Computed values

Calculations on the (001) surface of CdSe [Fm-3m] (11.5 Å film) with PBEsol+D3(BJ) yield a calculated band gap of 0.0 eV. In the lab, bulk CdSe (P63mc) shows a band gap of 1.74 eV (300 K). Calculations on SnAl6ZnN8 [Pm] with PBE0@PBE yield a calculated widest band gap in the vicinity of the Fermi level of 4.270 eV and a calculated HOMO-LUMO energy gap ΔE_HL of 4.270 eV. With DFT (PBE), we obtain for Ta2HfSi9C12 [P31m] a mass density of 5.599 g/cm3, a mean distance to the closest neighbouring atom of 1.930 Å, an a-axis length of 5.478 Å, a unit-cell edge length c of 10.69 Å, an average bond length from Ta to its 4 closest atoms of 2.071 Å and an average bond length from Hf to its 4 closest atoms of 2.151 Å. With PBE+D3, we obtain for BiSbTe3 [C2/m] (remark: doubtful: it includes the strain energy of another functional's geometry) a heat of formation of -0.2 eV/atom. With DFT (PBE), we obtain for NbTaO3 [Cm] a DOS within ~0.4 eV of E_F of 0.229 states/eV per atom. With DFT (PBEsol), we obtain for L10 NiPt [P4/mmm] (remark: doubtful: the cell and its end members may not have kept one structure) an enthalpy of mixing ΔH_mix with respect to pure Fm-3m platinum and Fm-3m nickel of -83.22 meV/atom. With r2SCAN+rVV10, we obtain for a two-dimensional structure of WNbS4 [Pmma] (2-layer stack) an E_vac − E_F of 6.1 eV. Calculations on a (1 1 0) slab of CdSiBi2 [I-42d] (9.2 Å thick) with HSEsol yield a CBM depth below vacuum of 4.1 eV. Calculations on the (010) surface of monoclinic KO3Cl [P21/m] (8.4 Å film) with PBE0@PBE yield an IP of 8.1 eV. With r2SCAN meta-GGA, we obtain for a (100) film of IrTe2 (about 10 Å thick) a DOS within ~0.2 eV of E_F of 0.486 states/eV per atom. Calculations on griceite (lithium fluoride) with DFT (PBEsol) yield a calculated band gap of 8.6 eV. As measured, LiF (Fm-3m) has a band gap of 13.6 eV (direct, at zone centre). With MACE-MPA-0 (machine-learned potential), we obtain for Cu2AgNi [P-3m1] a heat of formation of 0.1 eV/atom.